Simulation summary

TaW4 (R-3m), biaxial ε_∥ = +1%, (11-20) plane / HSE (remark: without LO-TO splitting) / highest zone-center phonon frequency: 207 cm-1
ordered Mg0.5Cd0.5Cu (Fm-3m) / MACE-MPA-0 (machine-learned potential) (remark: without LO-TO splitting) / highest zone-center phonon frequency: 228 cm-1
Sr2CdO3 (I4/mmm) / AM05 (remark: without LO-TO splitting) / highest zone-center phonon frequency: 474 cm-1
InAlPAs (Pmm2), [001] axis strained uniaxially by +1.5% / HSE (remark: without LO-TO splitting) / highest zone-center phonon frequency: 418 cm-1
InAu2AsS4 (P1) / PET-OMat-S+D3(BJ) (machine-learned potential) (remark: without LO-TO splitting) / highest zone-center phonon frequency: 356 cm-1
MoPt2-type VPt2 (Immm), biaxial ε_∥ = -1.5%, (010) plane / HSEsol (remark: without LO-TO splitting) / highest zone-center phonon frequency: 250 cm-1
PbGeSTe (Cm) / GGA-PBEsol (remark: without LO-TO splitting) / highest zone-center phonon frequency: 233 cm-1
B2 ruthenium aluminide (Pm-3m), under +3% shear between [001] and [110] / PET-MAD-S 1.6 (machine-learned potential) (remark: without LO-TO splitting) / highest zone-center phonon frequency: 343 cm-1